Simulation summary

According to HSE06 on r2SCAN geometries, an O atom (bonded to 2 In and 2 Zn; 3.96 Å from the defect) at interstitial H (charge +1; as a hydroxyl; nearest metals In at 2.6 Å, In at 2.6 Å, Ga at 2.8 Å, Zn at 3.1 Å and In at 3.1 Å) in low-density a-InGaZnO4 (ρ = 5.53 g/cm³) (remark: such values missed their lab check; a learned potential made the glass; includes a lasting rearrangement of the glass) has a quadrupole coupling C_Q of ¹⁷O of 2.22 MHz.